First-principles data

Task: estimate the r2SCAN+rVV10 result for Cs4KI5 in I4/mmm.
Answer: energy separation ΔE to the next valence band 0.00 eV

Q: What does r²SCAN give for CaAcAlS4 in P21/m?
A: The energy separation ΔE to the next valence band is 0.23 eV.

Q: What does r²SCAN give for PmBiO4 in C2/c?
A: The energy separation ΔE to the next valence band is 0.08 eV.

Task: estimate the r²SCAN result for cubic MgO₂ (magnesium peroxide) in Pa3̄, cubic.
Answer: energy separation ΔE to the next valence band 0.00 eV

Q: What does r2SCAN+rVV10 give for tetragonal BaCdCl₄ in P4/nbm, tetragonal?
A: The energy separation ΔE to the next valence band is 0.00 eV.

Task: estimate the r²SCAN result for triclinic U₃O₈(OH)₂ in P1̄, triclinic.
Answer: energy separation ΔE to the next valence band 0.09 eV

Q: What does r²SCAN give for monoclinic Ag₂SiF₆ (silver hexafluorosilicate) in C2/m, monoclinic?
A: The energy separation ΔE to the next valence band is 0.01 eV.

Q: What does r2SCAN+rVV10 give for monoclinic PtIr₂(NH₃)₁₀Cl₁₀ in C2/m, monoclinic?
A: The energy separation ΔE to the next valence band is 0.00 eV.

Q: What does r²SCAN give for cubic Fr₂KInF₆ in Fm3̄m, cubic?
A: The energy separation ΔE to the next valence band is 0.00 eV.

Task: estimate the r²SCAN result for monoclinic ScIn₃S₆ in P2₁/m, monoclinic.
Answer: energy separation ΔE to the next valence band 0.15 eV

Task: estimate the r2SCAN+rVV10 result for triclinic Y₆RuI₁₀ in P1̄, triclinic.
Answer: energy separation ΔE to the next valence band 0.06 eV

Q: What does r²SCAN give for LaHf2F11 in Ibam?
A: The energy separation ΔE to the next valence band is 0.00 eV.